| crystal | case | functional | remark | work function [eV] |
|---|---|---|---|---|
| ReSSe | sheet | MS2 | doubtful | 4.19 |
| ZrSnSe4 | two-dimensional (2D) nanosheet, biaxially strained in plane by +0.8% | DFT-PBEsol | - | 5.79 |
| HfSnS2Se2 | two-dimensional (2D) nanosheet | vdW-DF-C09 | - | 6.15 |
| Zr2SSe3 | sheet, on the lattice of Mo2SSe3 | DFT-PBEsol | - | 5.27 |
| HfPtSe3Te | two-dimensional (2D) nanosheet | DFT-PBE | doubtful | 4.47 |
| Sn2TeSSe2 | two-dimensional (2D) nanosheet | PW91 | doubtful | 5.12 |
| MoReS2Se2 | two-dimensional (2D) nanosheet, uniaxial strain ε_yy = +4.5%, y in-plane and ⊥ shortest lattice vector | DFT-PBEsol | doubtful | 4.86 |
| NbWSe4 | sheet | DFT (LDA) | - | 5.62 |